DFT results

P-doped Σ7 (0001) twist grain boundary in hcp Ru, optimal segregation site, A = 1.33 nm² per solute atom
functional: DFT-r2SCAN
distance from the P solute to the nearest Ru atom: 2.31 Å
Bader charge of the P solute: -0.27 e
Voronoi volume of the P solute: 13.3 Å³